First-principles data

[PBE0-D3(BJ)//ωB97X-D3(BJ)] gas-phase dissociative ionization e⁻ + In(NH2)(NHtBu)2 → In(NH2)(NHtBu) + NHtBu⁺ (rearranged) + 2 e⁻ (remark: not checked against measurements): thermodynamic threshold (T = 0 K) = 7.58 eV
[binary-encounter-Bethe (BEB) theory on Hartree-Fock orbitals with an ωB97M-V threshold] gaseous InMe(NiPr2), name: (diisopropylamido)(methyl)indium (remark: this method missed its lab check): σ_max (total electron-impact ionization) = 25.3 Å²
[RPBE on r2SCAN geometries] MoSi2 [I4/mmm], vanadium diffusion via vacancies, on Mo's site, paired with a vacancy of Mo (remark: not checked against measurements; an upper bound; activation energies built on it missed their lab check): migration barrier within the (001) plane = 5.82 eV, upper bound on the barrier to 3D long-range migration, Em = 7.97 eV, peak energy of the highest impurity–vacancy exchange step, measured from the most strongly bound impurity–vacancy pair = 5.24 eV
[transition-state theory on rev-vdW-DF2] single F adatom on clean RuO2(110) (remark: the same calculation in r2SCAN+rVV10 missed its lab check on barriers): per-path rate constant for hopping in the direction with the second-lowest barrier at 25 °C = 1.1e-33 s⁻¹, per-path rate constant for hopping in the direction with the second-lowest barrier at 100 °C = 1.5e-24 s⁻¹, per-path rate constant for hopping in the direction with the second-lowest barrier at 250 °C = 3.8e-14 s⁻¹, per-path rate constant for hopping in the direction with the second-lowest barrier at 400 °C = 2.3e-08 s⁻¹
[r²SCAN] zinc-blende BAs, Ti at the B position, net spin 0 μB at charge +1 and 1 μB at charge 0, in a metastable form at charge 0 (remark: it has rearranged away from the named sites): mass-weighted lattice relaxation ΔQ between the +1 and 0 charge states = 2.55 amu^½ Å, peak atomic displacement for the +1/0 charge-state pair = 0.33 Å
[r2SCAN-D4/SMD//B3LYP-D4] the aqueous reaction HF + GeH2F(SiH3) → GeH2F2 + SiH4, undissociated molecules at 1 mol/L in pure water, no explicit solvent (remark: checked against only a few measurements; the continuum hydrates HF too weakly): reaction free energy at 25 °C = -58.2 kJ mol⁻¹
[r2SCAN ΔSCF on r2SCAN+rVV10 geometries] ZnO(10-10) (wurtzite), fluorinated, 11.9 F per square nanometre, Cl atom (in ClH2Si; bonded to Si) of reacted SiH2Cl2 (split into ClFH2Si (with F from the slab, with no bond to the surface) and Cl (on Zn)), coverage 0.75 per nm² (remark: not checked against measurements; the surface is metastable, as it has a lower form; other products may be lower): Cl 2p3/2 binding energy minus that of Cl bonded to Si in gaseous SiH2Cl2 = -0.22 eV, initial-state contribution to the Cl 2p3/2 core-level shift relative to Cl bonded to Si in gas-phase SiH2Cl2 = 0.54 eV, Cl 2p3/2 core-level shift minus its initial-state part, relative to Cl bonded to Si in gas-phase SiH2Cl2 = -0.76 eV
[r2SCAN on HSE06 geometries] wurtzite AlN, Zn at the Al position, charge 0, spin 1/2, about C3v symmetry, nucleus: N with 3 Al at 1.90 Å and 1 Zn at 2.23 Å, with the most spin (remark: in a test radical the isotropic part was over 25% off the all-electron value): ¹⁴N isotropic hyperfine coupling constant = 33.5 MHz, dipolar hyperfine coupling T of ¹⁴N (A∥ = A_iso + 2T) = 26.5 MHz
[r²SCAN] amorphous mixed oxide of indium, gallium and zinc in the atomic proportions 10:1:1, O atom (bonded to 3 In and 1 Zn; 3.21 Å from the defect) at interstitial H (charge -1; as a hydroxyl; nearest metals In at 2.3 Å, Zn at 2.4 Å, In at 2.5 Å, In at 2.7 Å and In at 2.9 Å) (remark: such values missed their lab check; a learned potential made the glass; it may ionize in a larger cell; metals trap two of the electrons, and in HSE06 such forms are almost never as stable as charge +1; includes a lasting rearrangement of the glass; the sign means little, as η is near 1): ¹⁷O C_Q = -2.97 MHz, asymmetry parameter η of the electric field gradient tensor = 1
[RPBE//rev-vdW-DF2] O2_ads → 2 O_ads on Rh(111) (CO precoverage = 9.9 nm⁻²), 1.01 nm² cell (remark: the reactant is unbound in this method, so this means little): forward barrier Ea,fwd, referenced to the adsorbed reactant = 0.22 eV
[r2SCAN ΔSCF] amorphous InZnO_x (In/Zn = 5/1), O atom (of a hydroxyl; neighbours In at 2.10 Å (which has 5 O), In at 2.23 Å (5 O), In at 2.36 Å (6 O); H at 1.018 Å; 1.02 Å from the defect) at an O vacancy holding two H (charge +2; as one H on metal and a hydroxyl; the missing O was bonded to 2 In and 1 Zn; nearest metals Zn at 1.9 Å, In at 2.3 Å, In at 2.5 Å, Zn at 2.7 Å and In at 3.4 Å) (remark: a learned potential made the glass; without the cell's charged background, about 0.2 eV higher per unit of positive charge): O 1s core-level shift (CLS) from the mean O binding energy in the pristine film = 1.24 eV
[ωB97M-V/SMD//B3LYP-D4] the aqueous cleavage of the Si-N bond of Si(OSiH3)(NH2)2-NHSiH3 (a cluster model of silicon oxynitride) by H3PO4 with H3O⁺, 3 further explicit waters, etchant at 1 mol/L, its parts already together, associative path (remark: this method missed its lab check; probably overstates the barrier, as another protonated group would leave first; ωB97M-V's Si-N barriers are far below those from measured etch rates): gas-phase electronic component of the free-energy barrier at 25 °C = 130.6 kJ mol⁻¹, continuum solvation contribution to ΔG‡ at 25 °C = -105.1 kJ mol⁻¹, zero-point energy contribution to the Gibbs free energy of activation at 25 °C = 6.8 kJ mol⁻¹, thermal enthalpy contribution to the Gibbs free energy of activation at 25 °C = -4.3 kJ mol⁻¹, entropic component of the activation free energy (−TΔS, 25 °C) = 9.2 kJ mol⁻¹